Calculations on the (10-10) surface of Co3Zn [R-3m] (5.8 Å film) with HSEsol yield a work function of 4.27 eV. Calculations on a neutral C vacancy (VC) (site 2 of 3) in Si6C5Ge [C222, #21] (72-atom cell, from the pure elements) with r2SCAN+SOC (remark: doubtful: it includes the strain energy of another functional's geometry) yield a defect formation energy of 2.81 eV. With r2SCAN+SOC, we obtain for the (010) intermetallic V2Mo13 surface [P-1, #2] (12.7 Å film) a work function of 4.05 eV. With MACE-MPA-0+D3(BJ) (machine-learned potential), we obtain for a neutral Mg vacancy (VMg) (site 1 of 3) in Mg3In2SnO8 (magnesium indium tin oxide) [Cm, #8] (28-atom cell, from the pure elements) a defect formation energy of 8.24 eV. Calculations on intermetallic Nb3Mo13 [Pm-3m, #221] with rev-vdW-DF2 yield a density of states within about 0.4 eV of the Fermi level of 0.520 states/eV per atom. With r2SCAN+D3(BJ), we obtain for a Sb atom occupying a Se lattice site (SbSe) (site 3 of 3) in TaPtSSe3 [P3m1, #156] (1 in 12) a substitution energy of 0.90 eV. Calculations on the (010) La6NSe3S2 surface [C2/m, #12] (18.4 Å film) with BEEF-vdW yield a density of states within about 0.2 eV of the Fermi level of 0.638 states/eV per atom. Calculations on the (110) surface of Fr2NiCl6 (francium nickel chloride) [Fm-3m, #225] (3.6 Å film) with HSE06 hybrid DFT yield a theoretical smallest direct gap of 2.305 eV. Calculations on Al4Se3SCl4 [P3m1, #156] with r2SCAN+D3(BJ) yield a bulk modulus of 26 GPa. Calculations on a Li atom occupying an Ag lattice site (LiAg) (site 2 of 2) in AuAg2GeSe4 [I-4, #82] (1 in 8) with r2SCAN meta-GGA yield a density of states within about 0.4 eV of the Fermi level of 0.496 states/eV per atom. Calculations on the (10-11) intermetallic Ta12Cr surface [R-3m, #166] (4.6 Å film) with r2SCAN meta-GGA yield a density of states within about 0.2 eV of the Fermi level of 1.274 states/eV per atom. Calculations on neutral antisite Si on the Ge sublattice (SiGe) in YIr6Ge3Si [P-6m2, #187] (33-atom cell) with r2SCAN meta-GGA yield a density of states within about 0.4 eV of the Fermi level of 0.335 states/eV per atom.